Simulation summary

P on Ge's site next to a vacancy of Ge in diamond-cubic Ge (Fd-3m) (at the measured lattice, charge -2, spin 1/2, about Cs symmetry, nucleus: Ge with 4 Ge at 2.45 to 2.46 Å, 4.29 Å from the atom with the most spin, mean of 2 alike) was studied in hybrid DFT (HSE06) (remark: probably depends on the cell's size; sensitive to the k-mesh; the isotropic part lacks core polarization), where its isotropic hyperfine coupling A_iso of the ⁷³Ge nucleus equals -4.84 MHz and its uniaxial part (A∥ − A_iso)/2 of the Ge-73 hyperfine tensor equals -1.22 MHz.

Within r2SCAN on HSE06 geometries, Co on Ge's site in rutile GeO2 (P42/mnm) (charge -2, spin 3/2, about D2h symmetry, nucleus: Ge with 6 O at 1.81 to 1.93 Å, 2.84 Å from the atom with the most spin, mean of 2 alike) (remark: the isotropic part lacks core polarization) is found to have an isotropic hyperfine coupling A_iso of the ⁷³Ge nucleus of 3.29 MHz and a uniaxial part (A∥ − A_iso)/2 of the Ge-73 hyperfine tensor of -0.09 MHz.

Silicon-site chromium in zinc blende Si0.5Ge0.5 (an ordered alloy, charge -1, spin 3/2, about C3v symmetry, nucleus: Ge with 3 Si at 2.36 to 2.37 Å and 1 Cr at 2.45 Å, 2.45 Å from the atom with the most spin) was studied in r2SCAN on HSE06 geometries (remark: may be spin-contaminated; the isotropic part lacks core polarization), where its isotropic hyperfine coupling A_iso of the ⁷³Ge nucleus equals 14.4 MHz and its uniaxial part (A∥ − A_iso)/2 of the Ge-73 hyperfine tensor equals 0.13 MHz.